Calculated properties

- Ir2Rh (P-3m1), (0001) surface, t_film = 13.2 Å: LDA work function 5.86 eV
- Ba4BiI5 (Immm): PBEsol bulk modulus 18 GPa
- SiGe (P63mc), neutral Ge vacancy (site 1 of 3), 36-atom cell: vdW-DF-cx (remark: doubtful: the moment doesn't fit the electron count, so bands are partly filled on this k-mesh) net spin moment of the cell 0.566 μB, largest spin moment on one atom 0.222 μB
- PdTeI (P42/mmc), Br substituting for Te, 1 in 8: WC density of states within about 0.4 eV of the Fermi level 0.486 states/eV per atom